First-principles data

* a-HfO2 (6.7 OH/nm²), reaction C4H10N* + H* → BuNH2 at a full inhibitor layer of butylamine (bound by BuNH2 + OH* → C4H10N* + H2O; 4.2 per nm²), surface cell area 1.19 nm²: transition-state theory on rev-vdW-DF2//r2SCAN+rVV10 (remark: r2SCAN+rVV10 missed its lab check on layers' densities and losses; one patch of a glass that a learned potential made) Arrhenius Ea of the forward reaction at 250 °C 0.57 eV, log10 of the forward rate coefficient in s⁻¹ at 250 °C 7.1, log10 of the backward rate constant (s⁻¹) at 250 °C 8.9, −kB d ln k_des/d(1/T) of the gaseous product at 250 °C 0.69 eV, log10 k_des (k_des in s⁻¹) for the gaseous product at 250 °C 11.4
* clean (0001) surface of ruthenium, reaction Ru(tmm)(CO)3 → C7H5O3Ru* + H* (by C-H scission; Ru(tmm)(CO)3 = tricarbonyl(trimethylenemethane)ruthenium) at a full inhibitor layer of ethanol (bound by EtOH → C2H5O* + ½ H2; 5.7 per nm²), 1.57 nm² supercell, gas pressure 10 Pa: transition-state theory on r2SCAN+rVV10 (remark: not checked against measurements; an unconfirmed saddle; assumes that the H is carried off; the inhibitors move aside, over an unknown barrier; with estimated vibrations) log10 of net reaction events per site per second at 150 °C, disregarding competing reactions -8.9, log10 of net reaction events per site per second at 250 °C, disregarding competing reactions -7.5, log10 of net reaction events per site per second at 350 °C, disregarding competing reactions -6.4
* elementary step SiHCl3* + * → SiCl3* + H* on C54-TiSi2(111) with Si termination: optB88-vdW//rev-vdW-DF2 (remark: the same calculation in rev-vdW-DF2 missed its lab check; an adsorbed state has a lower form, perhaps behind a barrier; a pose with a barely broken bond is lower; an earlier saddle may be higher; only an estimate, as no saddle converged) Ea from the adsorbed reactant 0.05 eV
* reactant complex of the gas-phase oxidative addition WCp2 + SiH2Cl2 → WH(SiHCl2)Cp2, 2S+1 = 3: r2SCAN-D4//ωB97X-D3(BJ) (remark: not checked against measurements; strong spin-orbit coupling is left out) H_rel (298 K, separated reactants as zero) -11.1 kJ/mol
* magnesium-doped wurtzite BeO (4.17% of cation sites), fully relaxed Be46Mg2O48 supercell, one special quasi-random structure: LDA (remark: not checked against measurements) lattice parameter a 2.690 Å, c-axis lattice parameter 4.358 Å
* amorphous InGaZnO4, O atom (bonded to 2 In and 2 Zn at 2.03 to 2.22 Å), quenched, defect-free, sample ID 5: r²SCAN (remark: such values missed their lab check; a learned potential made the glass) ¹⁷O quadrupole coupling C_Q (eQV_zz/h) 2.08 MHz, quadrupole asymmetry parameter η 0.82
* theta-alumina, v_O–Si_Al center, charge-state-specific ground-state geometry: HSE06 (remark: the supercell may bias an open shell's anisotropy; not checked against measurements) (+1/0) charge transition level above the VBM at -1.5% hydrostatic volume change 5.506 eV, (+1/0) charge transition level above the VBM at +1.5% hydrostatic volume change 5.486 eV, (+1/0) charge transition level above the VBM at -2% biaxial strain in the (001) plane 5.486 eV, (+1/0) charge transition level above the VBM at +2% biaxial strain in the (001) plane 5.482 eV, (+1/0) charge transition level above the VBM at -1% strain under uniaxial stress along [100] 5.481 eV, (+1/0) charge transition level above the VBM at +1% strain under uniaxial stress along [100] 5.516 eV
* aqueous [Ag(CH2N5)(H2O)], linear, singlet, ligand bound by 1 ring N; ligand, in any protonation state: 5-aminotetrazolate: ωB97M-V/SMD//B3LYP-D4 with no outer waters highest occupied orbital eigenvalue εH -8.691 eV, lowest unoccupied MO energy (orbital may be spatially diffuse) 0.525 eV, solvation free energy (continuum model) -154.9 kJ/mol, total dipole μ_tot 17.38 D
* palladium silicide (P-62m): RPBE + defect scattering theory (remark: not checked against measurements; this defect holds the excess only below a site fraction of about 9e-04 at 400 °C; the crystal distorts easily, so it may depend on the cell; a host atom left its site as it relaxed; may depend on the cell's size; another form has nearly the same energy) residual resistivity per at.% excess Pd (dilute limit, Pd interstitials as the compensating defect) 139 μΩ cm
* Ni2In-type AlZr2, cell and coordinates from the r²SCAN meta-GGA: GGA-PBEsol vF (Fermi-surface average) 3.68 ×10⁵ m/s
* non-crystalline In-Ga oxide of metal composition In:Ga = 3:1, In atom (bonded to 6 O; 3.65 Å from the defect) at an O vacancy holding one H (charge -1; as H on metal; the missing O was bonded to 3 In and 1 Ga; nearest metals Ga at 1.6 Å, In at 2.3 Å, In at 2.6 Å, In at 3.0 Å and In at 3.6 Å): r²SCAN (remark: not checked against measurements; a learned potential made the glass; it may ionize in a larger cell; metals trap two of the electrons, and in HSE06 such forms are almost never as stable as charge +1; without the cell's charged background, about 0.2 eV higher per unit of positive charge; with the core hole its sign may differ) initial-state In 1s core-level shift (CLS) from the mean In binding energy in the defect-free film -0.42 eV, In 1s BE shift (initial state only, same atom, defective minus pristine) -0.23 eV
* decomposition of chemisorbed or physisorbed CH2NH to surface-bound CHNH and H on Co/Si-terminated CoSi(100): rev-vdW-DF2 (remark: this method missed its lab check) Ea from the adsorbed reactant 0.80 eV, TS energy vs. gas-phase reactant -1.19 eV
* diamond cubic silicon (Fd-3m), Na_i, most stable configuration on the diffusion path: HSE06 (remark: the same calculation in r2SCAN missed its lab check) relaxation volume of the defect with charge +1, electron chemical potential at the VBM 14.5 Å³, relaxation volume in charge state +1 with the Fermi level at the conduction band minimum 11.7 Å³
* clean (110) surface of molybdenum, Mo(C6H6)2 adsorbed on a full inhibitor layer of acetylacetone (enol) (bound by Hacac → C5H7O2* + ½ H2; 3.3 per nm²), surface cell area 1.54 nm²: transition-state theory on rev-vdW-DF2//r2SCAN+rVV10 (remark: not checked against measurements; a structure isn't fully relaxed; with estimated vibrations) Arrhenius activation energy for molecular desorption (250 °C) 0.35 eV, log10 of the rate constant for non-dissociative desorption in s⁻¹ at 150 °C 12.2, log10 of the rate constant for non-dissociative desorption in s⁻¹ at 250 °C 13.0
* quartz (silica) (P3_221), H_i–As_Si center, charge-state-specific ground-state geometry: HSE06 (remark: the pair may not be bound; not checked against measurements) (−2/0) CTL above the VBM 6.92 eV, pressure coefficient of the (0/-2) charge transition level with respect to the valence band edge 22 meV/GPa, d[EC − ε(0/-2)]/dP 83 meV/GPa
* gallium arsenide (F-43m), He interstitial at an extrinsic (111) SF, in the q = 0 charge state: r2SCAN (VASP) He Bader charge (most energetically favorable site at or next to the fault plane) -0.1 e, minimum He–Ga separation for the most stable site at or adjacent to the fault 2.608 Å, QTAIM charge of He at a site remote from the fault -0.1 e, shortest He–Ga bond length far from the fault 2.503 Å, ΔV_rel at a site remote from the fault plane 4.1 Å³
* cubic boron nitride, Sc_B, charge-state-specific ground-state geometry: HSE06 (remark: not checked against measurements) principal value of the isotropic elastic dipole tensor, P, for q = 0 (positive = expansive) 33.9 eV
* reaction W(CH3)F5* + H* → WF5* + CH4* on the W(110) surface: RPBE//rev-vdW-DF2 (remark: only an estimate, as no saddle converged) Ea relative to separately adsorbed reactants 0.07 eV
* Al self-diffusion along the Σ5 (001) twist grain boundary in fcc Al: r²SCAN (remark: this method missed its lab check) Ea along [310], with any defect formation energy included 0.69 eV, Ea along [-130], with any defect formation energy included 0.72 eV, change in diffusion activation energy from bulk to boundary (direction of lowest activation energy) -0.82 eV
* zincblende Ge0.5Si0.5, In_Ge, ordered cell, defect charge -1, defect density 1e20 cm⁻³, scattering by free carriers not included: PBEsol (partly with r2SCAN force constants) + T-matrix and Boltzmann transport (remark: the same calculation in r2SCAN missed its lab check on dopants that give free carriers; the real, disordered material conducts heat much less well) mean inverse phonon lifetime at 0.5 THz from the defect mass difference alone 0.0042 ns⁻¹, mean inverse phonon lifetime at 1 THz from the defect mass difference alone 0.080 ns⁻¹, mean inverse phonon lifetime at 1.5 THz from the defect mass difference alone 0.61 ns⁻¹, mean inverse phonon lifetime at 2 THz from the defect mass difference alone 5.6 ns⁻¹, mean inverse phonon lifetime at 3 THz from the defect mass difference alone 20 ns⁻¹, mean inverse phonon lifetime at 4 THz from the defect mass difference alone 14 ns⁻¹
* single adsorbed bismuth atom on bare (0001)-oriented theta-TaN terminated by its tantalum plane: RPBE (remark: the same calculation in r2SCAN+rVV10 missed its lab check on metal adatoms) adsorption energy referenced to the isolated gas-phase atom (negative if bound) -4.058 eV
* substrate-free 1L 2H-MoSe2 with one W adatom: HSE06 (remark: the same atoms are lower as another defect; the spin is unsure; may be a broken-symmetry spin state; such sites, shapes and spins missed their lab check) net spin polarization N_↑ − N_↓ in the 0 charge state 0.0 μB
* gaseous RuH(CH3O)(CO)3: ωB97X-D3(BJ) permanent electric dipole moment (μ) 0.65 D
* surface reaction SiHF2* → SiHF* + F* on the Si-terminated MnP-type RhSi(011) surface (axes b < a < c): rev-vdW-DF2 (remark: this method missed its lab check) Ea from the adsorbed reactant 0.25 eV
* thermal AB-cycle ALD of CoSi2 (A = Co2(CO)8, B = SiH2Cl2) on Si-terminated CoSi2(111), doses: 10 Pa for 2 s then 100 Pa for 10 s, with 5 s purges: a mean-field microkinetic model on RPBE//rev-vdW-DF2 (worse than guessing on published processes) (remark: this model missed its lab check; growth from the precursor alone may be false; the model has no sink for the precursor's carbon, so any that stays limits growth; some by-products' volatility is assumed; no growth of CoSi2; that may be false, as this functional puts deposition too far uphill) net Co deposition per ALD cycle at 200 °C 0.00 atoms/nm², net Si deposition per ALD cycle at 200 °C 0.00 atoms/nm²
* P-doped 2H-MoSe2 (P63/mmc) with 2.08% of Se sites substituted (6.7×10²⁰ cm⁻³), layered bulk, neutral dopants in a periodic supercell, undoped r2SCAN+rVV10 lattice parameters, without SOC: TASK on r2SCAN+rVV10 geometries (remark: the same calculation in HSE06 missed its lab check) Drude effective mass for an equal density of holes in the rigid bands of the undoped host 0.949 m₀, unscreened plasmon energy of the undoped host at matched hole density in the rigid-band approximation (RBA) 0.989 eV
* initially bare TiN(100), after replacing 2.8 N per nm² by 3 Cl each, reaction N(surface) + 3/2 Cl2(g) → 3 Cl(surface) + 1/2 N2(g), 0.71 nm² supercell: r2SCAN+rVV10 (remark: not checked against measurements; a rebuilt layer, which a real surface needn't reach) avg. reaction energy, zero to current coverage -5.14 eV
* surface-fluorinated bixbyite In2O3(111) (F coverage: 3.4 atoms/nm²), reaction In* + 3 F* + 2 SiCl4(g) → In vacancy + InFCl2(g) + 2 SiFCl3(g) at a top In atom (originally bonded to 3 O and 3 F), 1.78 nm² supercell: rev-vdW-DF2//r2SCAN+rVV10 (remark: r2SCAN+rVV10 missed its lab check on which materials etch) overall reaction energy per atom removed 3.37 eV
* gas-phase electron-impact dissociative ionization e + InHFCl → InFCl⁺ + H + 2e: ωB97M-V//ωB97X-D3(BJ) (remark: not checked against measurements) thermochemical onset at 0 K 11.41 eV
* a-TiO2 (4.1 OH/nm²), reaction Ru(tmm)(CO)3 → Ru(tmm)(CO)2* + CO (Ru(tmm)(CO)3 = tricarbonyl(trimethylenemethane)ruthenium) at a full inhibitor layer of aniline (bound by aniline + OH* → C6H6N* + H2O; 2.7 per nm²), less one molecule per cell,, 1.46 nm² supercell, gas pressure 10 Pa: transition-state theory on optB88-vdW//r2SCAN+rVV10 (remark: not checked against measurements; an unconfirmed saddle; one patch of a glass that a learned potential made; with estimated vibrations) log10 of net reaction events per site per second at 150 °C, disregarding competing reactions -8.2, log10 of net reaction events per site per second at 250 °C, disregarding competing reactions -6.8, log10 of net reaction events per site per second at 350 °C, disregarding competing reactions -5.8
* bare Mo(110) as against amorphous SiO2 with 4.1 × 10¹⁴ OH/cm², initial uptake of tricarbonyl(trimethylenemethane)ruthenium after the inhibitor butanal (100 Pa; a layer with a one-molecule gap in each cell wherever it stays), precursor gas at 10 Pa: transition-state theory on optB88-vdW//r2SCAN+rVV10 (no better than guessing on published processes) (remark: r2SCAN+rVV10 missed its lab check on sticking probabilities; first steps on ideal surfaces, not a film's selectivity; one patch of a glass that a learned potential made; the limits are for a further step that takes 1 s or no time; the reference surface relaxed to a lower form; the slab has a lower form; this approach missed its lab check on selectivity; uptake on Mo(110) is rough) minimum log10 ratio of the uptake rate on Mo(110) to that on SiO2 at 250 °C -16.1, minimum log10 ratio of the uptake rate on Mo(110) to that on SiO2 at 350 °C -13.7, upper limit of log10(R_Mo(110)/R_SiO2) for uptake at 250 °C -13.9, upper limit of log10(R_Mo(110)/R_SiO2) for uptake at 350 °C -9.8
* Rh2Si(0 1 1) surface (Pnma), outer planes as cut: Rh2/Rh2/Rh2/Rh2 at depths of 0.0/0.9/1.3/2.2 Å, axes: 5.5 × 3.9 × 7.4 Å: r2SCAN+rVV10//rev-vdW-DF2 (remark: not checked against measurements) surface energy γ (at mid-range chemical potentials) 3.6 J/m^2